Computed values

Compound	Space group	System	Functional	Remark	Result
Ti5Te4	#87	S incorporated on the Te sublattice (S_{Te}), site fraction 1/12	BEEF-vdW	doubtful: it includes the strain energy of another functional's geometry	substitution energy -1.10 eV
Tl2CdGeS4 (001)	#121	film 6.5 angstroms in thickness	SevenNet-l3i5 (machine-learned potential)	-	surface energy 0.52 J/m²
Cd4SnS5 (001)	#139	film 13.6 angstroms in thickness	DFT (PBEsol)	doubtful	work function 4.21 eV
Co2NiAgAl4 (100)	#65	film 9.1 angstroms in thickness	DFT (r2SCAN)	-	computed band gap 0.00 eV
Sr5SSe4	#139	-	SCAN+rVV10	-	computed band gap 2.62 eV
Ta3WC3	#160	-	DFT (PBEsol)	-	density of states within about 0.2 eV of the Fermi level 0.451 states/eV per atom; shear modulus (Hill average) 160.5 GPa; Young's modulus (Hill average) 411.6 GPa; elastic constant C11 541.8 GPa; elastic constant C12 189.8 GPa; elastic constant C13 210.7 GPa
Ga2SnBi2	#139	-	MACE-MPA-0 (machine-learned potential)	-	lowest optical phonon at the zone centre (negative if imaginary) 28.83 cm⁻¹
SrMg2Rh (001)	#63	film 4.0 angstroms in thickness	SOGGA	-	surface energy 0.88 J/m²
SrAu2In	#194	neutral In-on-Au antisite defect (In_{Au}), 32 atoms per supercell, pure elements as reference	DFT (r2SCAN)	-	formation energy 0.39 eV
Zr3In2Al (110)	#123	film 8.7 angstroms in thickness	DFT-LDA	-	work function 4.04 eV
NbS	#164	B incorporated on the S sublattice (B_{S}), site fraction 1/18	hybrid DFT (HSE06)	-	density of states within about 0.4 eV of the Fermi level 0.483 states/eV per atom
FePd4	#87	-	r²SCAN+SOC	-	density of states within about 0.2 eV of the Fermi level 0.846 states/eV per atom; largest spin moment on one atom 3.476 μB; largest orbital moment on one atom, in size 0.057 μB